At the r²SCAN level, the rhombohedral Zr$_5$Hf$_2$B$_4$N$_4$ (0001) surface (R-3m) shows a surface formation energy of 2.39 J m⁻².
At the r²SCAN level, the rhombohedral GeSi$_3$ (10-14) surface (R-3m) shows a surface formation energy of 1.49 J m⁻².
At the r²SCAN level, the tetragonal PbO (121) surface (I4$_1$/a) shows a surface formation energy of 0.30 J m⁻².
At the r²SCAN level, the tetragonal Pd$_6$LaLiB (001) surface (P4/nmm) shows a surface formation energy of 1.47 J m⁻².
At the r²SCAN level, the (110) facet of cesium zinc fluoride Cs$_{3}$ZnF$_{5}$ (I4/mcm, #140) shows a surface formation energy of 0.31 J m⁻².
According to r²SCAN, the monoclinic Al$_6$MgO$_{10}$ (001) surface (Cm) has a surface formation energy of 1.45 J m⁻².
At the r²SCAN level, the rhombohedral Ca$_3$SiO (01-12) surface (R-3m) shows a surface formation energy of 0.98 J m⁻².
According to r²SCAN, the cubic Os$_3$CoSi$_4$ (211) surface (Im-3m) has a surface formation energy of 1.63 J m⁻².
According to r²SCAN+rVV10, the triclinic WMg$_2$Sr$_4$TeO$_{12}$ (010) surface (P-1) has a surface formation energy of 1.69 J m⁻².
According to r²SCAN, the monoclinic Hf$_7$Mg$_4$N$_{12}$ (10-1) surface (C2) has a surface formation energy of 2.71 J m⁻².
At the r²SCAN level, the (110) surface of Ti3N4 (Pm-3m) shows a surface formation energy of 1.16 J m⁻².
At the r²SCAN level, the orthorhombic Ir$_2$La$_2$O$_7$ (110) surface (Imma) shows a surface formation energy of 1.17 J m⁻².
At the r²SCAN+U+rVV10 level, the trigonal TiRb$_2$F$_6$ (0001) surface (P-3m1) shows a surface formation energy of 0.27 J m⁻².
At the r²SCAN level, the (010) surface of Sr2CaONF (Imm2) shows a surface formation energy of 0.58 J m⁻².
At the r²SCAN level, the monoclinic Al$_2$GaScCa$_4$O$_{10}$ (010) surface (P2$_1$/c) shows a surface formation energy of 1.40 J m⁻².
At the r²SCAN+rVV10 level, the orthorhombic LiBN (101) surface (Immm) shows a surface formation energy of 0.68 J m⁻².